L10 iron palladium (P4/mmm, no. 123); DFT-PBEsol; density ρ: 10.18 g/cc; mean NN distance: 2.647 Å; cell length a: 2.671 Å; c: 3.711 Å; shortest Pd–X distance (X any atom): 2.647 Å [measured: a = 2.73, c = 3.73 Å (L1_0, small primitive tetragonal cell)]